Simulation summary

β-ZrF4(100) with one added ZrF4 unit, ligand transfer F* + AlCl(CH3)2 → Cl* + AlF(CH3)2, which hands Cl to the added Zr atom (originally bonded to 6 F; already with 2 Cl in place of as many F), 1.54 nm² cell
functional: r2SCAN+rVV10
Bader charge of the reacting Zr atom at the transition state: 2.64 e
Bader charge of the reacting F atom at the transition state: -0.79 e
Bader charge of the reacting Al atom at the transition state: 2.35 e
Bader charge of the reacting Cl atom at the transition state: -0.60 e

monoclinic ZrO2(-111), bare, reaction Ti(OiPr)4 → Ti(OiPr)3* + OiPr* (dissociative adsorption), simulation cell of area 1.33 nm²
functional: r2SCAN+rVV10
remark: the saddle covers only a later part of the step; charges from the smooth valence density
Bader charge on the reacting Zr atom in the transition state: 2.70 e
Bader charge on the reacting Ti atom in the transition state: 2.26 e